Calculations on Sn3Si3N8 (P-6) with DFT (PBEsol) yield an a of 8.201 Å, a c-axis length of 3.146 Å, a density of 5.006 g/cm^3 and a mean nearest-neighbour distance of 1.820 Å.